Calculated properties

| Compound | System | Theory | Remark | Result |
|---|---|---|---|---|
| amorphous Ga-Zn-O with Ga:Zn = 2:1 | Ga atom (bonded to 4 O; 3.52 Å from the defect) at an O vacancy (charge +2; the missing O was bonded to 2 Ga and 2 Zn; nearest metals Ga at 2.2 Å, Zn at 2.4 Å, Ga at 2.4 Å, Zn at 2.7 Å and Zn at 2.8 Å) | LAK on r2SCAN geometries | such values missed their lab check; a learned potential made the glass | gallium-71 quadrupolar coupling C_Q -11.8 MHz |
| amorphous In-Ga-O with In:Ga = 1:5 | Ga atom (bonded to 4 O; to 5 O without the defect; 3.87 Å from the defect) at an O vacancy (charge +2; the missing O was bonded to 3 Ga; nearest metals Ga at 2.1 Å, Ga at 2.5 Å, Ga at 2.8 Å, Ga at 3.1 Å and Ga at 3.2 Å) | LAK on r2SCAN geometries | such values missed their lab check; a learned potential made the glass | gallium-71 quadrupolar coupling C_Q 24.5 MHz |
| amorphous Ga2O3 (a-Ga2O3) | Ga atom (bonded to 5 O; 3.91 Å from the defect) at an O vacancy (charge 0; the missing O was bonded to 4 Ga; nearest metals Ga at 2.0 Å, Ga at 2.1 Å, Ga at 2.3 Å, Ga at 2.3 Å and Ga at 3.1 Å) | LAK on r2SCAN geometries | such values missed their lab check; a learned potential made the glass | gallium-71 quadrupolar coupling C_Q -23.4 MHz |
| amorphous Ga-Zn-O with Ga:Zn = 5:1 | Ga atom (bonded to 5 O at 1.87 to 2.18 Å), defect-free, melt-quenched sample 5 | LAK on r2SCAN geometries | such values missed their lab check; a learned potential made the glass | gallium-71 quadrupolar coupling C_Q -20.2 MHz |
| amorphous Ga-Zn-O with Ga:Zn = 1:1 | Ga atom (bonded to 4 O; 3.79 Å from the defect) at an O vacancy holding two H (charge 0; as two H on metals; the missing O was bonded to 2 Ga and 1 Zn; nearest metals Ga at 1.8 Å, Ga at 2.1 Å, Zn at 2.1 Å, Ga at 3.5 Å and Zn at 3.7 Å) | r2SCAN | such values missed their lab check; a learned potential made the glass | gallium-71 quadrupolar coupling C_Q 21.2 MHz; electric field gradient asymmetry parameter 0.85 |